Computed values

## bare TiN (100) substrate, surface Ti atom (bonded to 5 N, and to C of the adsorbate; level with the adsorbate-free surface's top heavy atom) beside the adsorbed product of the step Ru(dmbd)(CO)3 → Ru(dmbd)(CO)2* + CO* (dmbd = 2,3-dimethylbutadiene), coverage 0.86 per nm²
r²SCAN ΔSCF on r²SCAN+rVV10 geometries results
remark: its lab check passed, but had no case like this; the product may have lower forms
core-level Ti 2p3/2 binding-energy shift (relative to the substrate's own line): -0.03 eV
initial-state part of the Ti 2p3/2 shift (relative to the substrate's own line): 0.00 eV
final-state (screening) part of the Ti 2p3/2 shift (relative to the substrate's own line): -0.03 eV

## bare, unpassivated (001) surface of the C54 polymorph of TiSi₂, surface Ti atom (bonded to 2 H and 7 Si; level with the adsorbate-free surface's top heavy atom) beside intact adsorbed trisilylamine, coverage 0.64 per nm²
RPBE ΔSCF on r²SCAN+rVV10 geometries results
remark: its lab check passed, but had no case like this; the thin slab distorts; the surface is metastable, as it has a lower form; at best metastable, as a reacted form is lower; a bond of the surface opens
core-level Ti 2p3/2 binding-energy shift (relative to the substrate's own line): 0.56 eV

## bare (101) surface of anatase TiO₂, surface Ti atom (bonded to 5 O, and to F of the adsorbate; 0.7 Å below the adsorbate-free surface's top heavy atom; one of 2 alike) beside reacted MoF6 (split into F5Mo (on O and Ti) and F (on Ti)), coverage 0.86 per nm²
PBEsol ΔSCF on r²SCAN+rVV10 geometries results
remark: its lab check passed, but had no case like this; other products may be lower; less sure for a transition metal in a compound
core-level Ti 2p3/2 binding-energy shift (relative to the substrate's own line): -0.03 eV